GGA-PBEsol gives the (10-10) face of NbTa2C3 (P-3m1) (10.9 Å thick layer) a surface energy γ of 3.66 J/m^2.

GGA-PBE predicts that the (0001) face of Ga3Ni2 (P-3m1) (4.9 Å thick layer) has a surface energy γ of 1.27 J/m^2.

GGA-PBE gives the (11-20) face of hcp ruthenium (P6_3/mmc) (6.8 Å thick layer) a surface energy γ of 3.38 J/m^2.

PBE+D2 predicts that the (11-20) face of ZnMgSe2 (R3m) (8.2 Å thick layer) (remark: doubtful: it includes the strain energy of another functional's geometry) has a surface energy γ of 0.47 J/m^2.

r²SCAN predicts that the (110) face of Nb3Ta2CN4 (I4/mmm) (6.6 Å thick layer) (remark: doubtful: it includes the strain energy of another functional's geometry) has a surface energy γ of 1.54 J/m^2.

PET-OMat-S+D3(BJ) (machine-learned potential) predicts that the (11-20) face of AlInPAs (R3m) (4.0 Å thick layer) has a surface energy γ of 0.67 J/m^2.

DFT-LDA gives the (0001) surface of hcp Cd (P63/mmc) (7.9 Å film) a surface energy γ of 0.64 J/m^2. In experiments on Cd (phase not stated), the mean surface energy is 0.675 J/m² (563 to 573 K).

GGA-PBEsol gives the (110) face of TiHfN2 (P4/mmm) (4.4 Å thick layer) a surface energy γ of 1.64 J/m^2.

GGA-PBEsol predicts that the (010) face of SnSiO4 (Cmmm) (9.8 Å thick layer) (remark: doubtful: it includes the strain energy of another functional's geometry) has a surface energy γ of 1.30 J/m^2.

GGA-PBEsol gives the (11-20) face of AlAgAu (R3m) (5.9 Å thick layer) a surface energy γ of 1.10 J/m^2.

PBE+D3(BJ) predicts that the (10-10) face of wurtzite magnesium telluride (4.0 Å thick layer) has a surface energy γ of 0.44 J/m^2.

PET-OMat-S (machine-learned potential) gives the (111) face of AgW3 (Pm-3m) (9.2 Å thick layer) a surface energy γ of 2.23 J/m^2.

r²SCAN gives the (100) face of thorium oxyselenide (P4/nmm) (8.0 Å thick layer) a surface energy γ of 1.06 J/m^2.

rev-vdW-DF2 predicts that the (110) face of InScN2 (P4/mmm) (4.6 Å thick layer) (remark: doubtful: it includes the strain energy of another functional's geometry) has a surface energy γ of 1.12 J/m^2.

PBE+D3 predicts that the (11-20) face of wurtzite aluminum phosphide (P6_3mc) (5.8 Å thick layer) (remark: doubtful: it includes the strain energy of another functional's geometry) has a surface energy γ of 1.07 J/m^2.

PBE+U predicts that the (010) face of Ti2N2O (Cc) (10.3 Å thick layer) (remark: doubtful: it includes the strain energy of another functional's geometry) has a surface energy γ of 1.33 J/m^2.

PET-OMAD-S (machine-learned potential) predicts that the (10-10) surface of δ-AuSn (P63/mmc) (11.3 Å film) has a surface energy γ of 0.67 J/m^2.

PET-OMat-S (machine-learned potential) gives the (11-20) face of In3NP2 (P3m1) (7.9 Å thick layer) a surface energy γ of 0.46 J/m^2.

GGA-PBE gives the (001) face of B20 cobalt monosilicide (6.6 Å thick layer) a surface energy γ of 1.90 J/m^2.

r²SCAN predicts that the (11-20) face of GaInNSb (P3m1) (5.8 Å thick layer) (remark: doubtful: it includes the strain energy of another functional's geometry) has a surface energy γ of 0.38 J/m^2.

GGA-PBEsol gives the (100) face of SnPbTl2Te4 (C2/m) (22.2 Å thick layer) a surface energy γ of 0.31 J/m^2.

r²SCAN+D3(BJ) gives the (001) face of stishovite (silica) (5.3 Å thick layer) a surface energy γ of 1.30 J/m^2. Experiment gives SiO2 (amorphous) a mean surface energy of 0.27 J/m² (surface enthalpy).

GGA-PBEsol gives the (100) face of Pt3Ta (Pmmn) (4.6 Å thick layer) a surface energy γ of 2.12 J/m^2.

revPBE predicts that the (110) face of SnWS2Te2 (Imm2) (16.1 Å thick layer) (remark: doubtful: it includes the strain energy of another functional's geometry) has a surface energy γ of 0.11 J/m^2.

PET-OMat-S (machine-learned potential) gives the (001) face of Pt2Mo-type Ni2V (18.8 Å thick layer) a surface energy γ of 2.52 J/m^2.

PET-OMAD-S+D3(BJ) (machine-learned potential) gives the (110) face of NaCl-type sodium bromide (12.6 Å thick layer) a surface energy γ of 0.50 J/m^2. Measurements on NaBr (Fm-3m) find a surface energy of 0.178 J/m² ((001) face, extrapolated to 0 K, cleavage or contact angle).

GGA-PBEsol predicts that the (10-10) face of AgLi (R-3m) (5.9 Å thick layer) (remark: doubtful: it includes the strain energy of another functional's geometry) has a surface energy γ of 0.89 J/m^2.

PET-OMat-S (machine-learned potential) gives the (101) face of Cu2SrS2 (I4/mmm) (10.7 Å thick layer) a surface energy γ of 0.53 J/m^2.

GGA-PBE predicts that the (11-20) face of SnNaP (P6_3mc) (3.9 Å thick layer) has a surface energy γ of 0.44 J/m^2.

GGA-PBE gives the (11-20) face of In5NP2As2 (R3m) (6.2 Å thick layer) a surface energy γ of 0.46 J/m^2.

GGA-PBEsol gives the (010) face of baddeleyite (zirconia) (10.4 Å thick layer) a surface energy γ of 2.46 J/m^2. Measurements on ZrO2 (monoclinic, P21/c) find a mean surface energy of 2.9 J/m² (surface enthalpy, hydrated surface, averaged over facets, calorimetry on nanoparticles).

r²SCAN+SOC gives the (110) surface of ThGe2 (I41/amd) (7.1 Å film) (remark: doubtful: it includes the strain energy of another functional's geometry) a surface energy γ of 0.89 J/m^2.